{"compound": "calcium copper zinc arsenide Ca3Cu2Zn2As4", "space_group": "P-3m1, #164", "method": "r2SCAN meta-GGA", "average self-force constant of Ca [N/m]": 70, "average self-force constant of Cu [N/m]": 88, "average self-force constant of Zn [N/m]": 77, "average self-force constant of As [N/m]": 125}
{"compound": "B2 IrGa", "method": "r2SCAN meta-GGA", "average self-force constant of Ir [N/m]": 166, "average self-force constant of Ga [N/m]": 147}
{"compound": "PbPdF4", "space_group": "I4/mcm", "method": "r2SCAN meta-GGA", "average self-force constant of Pb [N/m]": 91, "average self-force constant of Pd [N/m]": 356, "average self-force constant of F [N/m]": 98}
{"compound": "Sr2Bi2Ti2OF2", "space_group": "I4/mmm, #139", "method": "r2SCAN meta-GGA", "average self-force constant of Sr [N/m]": 92, "average self-force constant of Bi [N/m]": 106, "average self-force constant of Ti [N/m]": 135, "average self-force constant of O [N/m]": 150, "average self-force constant of F [N/m]": 70}
{"compound": "BaCo(SO4)2", "space_group": "P-1, #2", "method": "r2SCAN+U", "average self-force constant of Ba [N/m]": 87, "average self-force constant of Co [N/m]": 173, "average self-force constant of S [N/m]": 1234, "average self-force constant of O [N/m]": 362}
{"compound": "Ba2CeSbO6", "space_group": "C2/m, #12", "method": "r2SCAN+U", "average self-force constant of Ba [N/m]": 83, "average self-force constant of Ce [N/m]": 238, "average self-force constant of Sb [N/m]": 565, "average self-force constant of O [N/m]": 161}
{"compound": "K4SnTe2Se2", "space_group": "Pnma, #62", "method": "r2SCAN+rVV10", "average self-force constant of K [N/m]": 26, "average self-force constant of Sn [N/m]": 189, "average self-force constant of Te [N/m]": 62, "average self-force constant of Se [N/m]": 84}
{"compound": "paramontroseite VO2", "method": "r2SCAN+U", "average self-force constant of V [N/m]": 351, "average self-force constant of O [N/m]": 226}
{"compound": "BaCO3", "space_group": "R3m, #160", "method": "r2SCAN meta-GGA", "average self-force constant of Ba [N/m]": 101, "average self-force constant of C [N/m]": 878, "average self-force constant of O [N/m]": 368}
{"compound": "bismuth ruthenium oxide Bi3Ru3O11", "space_group": "Pn-3, #201", "method": "r2SCAN meta-GGA", "average self-force constant of Bi [N/m]": 141, "average self-force constant of Ru [N/m]": 483, "average self-force constant of O [N/m]": 192}
{"compound": "Pb2ZrTiO6", "space_group": "P4mm", "method": "r2SCAN meta-GGA", "average self-force constant of Pb [N/m]": 90, "average self-force constant of Zr [N/m]": 344, "average self-force constant of Ti [N/m]": 392, "average self-force constant of O [N/m]": 167}
{"compound": "cesium samarium zinc telluride CsSmZnTe3", "space_group": "Cmcm, #63", "method": "r2SCAN+rVV10", "average self-force constant of Cs [N/m]": 26, "average self-force constant of Sm [N/m]": 97, "average self-force constant of Zn [N/m]": 69, "average self-force constant of Te [N/m]": 84}